First-principles data

1. Ge₄Sn₄S₂Te₅Se [P2/m, no. 10], biaxially strained by +3% in the (001) plane, cell otherwise fixed: SOGGA strain energy per atom 16.55 meV atom⁻¹, direction-averaged in-plane stress σip (positive for tension) 3.392 GPa